First-principles data

tetragonal ordered Al₀.₅Ga₀.₅N [P4/mmm, tetragonal] was studied in LDA (remark: doubtful: it includes the strain energy of another functional's geometry), where its alloy formation enthalpy from the Fm-3m parent compounds AlN and GaN equals 36.40 meV per atom.

cubic ordered Al₀.₇₅Ga₀.₂₅N [Pm-3m, cubic] was studied in MACE-MPA-0 (machine-learned potential), where its alloy formation enthalpy from the Fm-3m parent compounds AlN and GaN equals 50.59 meV per atom.

Within MACE-MPA-0 (machine-learned potential), cubic ordered Al₀.₂₅Ga₀.₇₅N [Pm-3m, cubic] is found to have an alloy formation enthalpy from the Fm-3m parent compounds AlN and GaN of 35.34 meV per atom.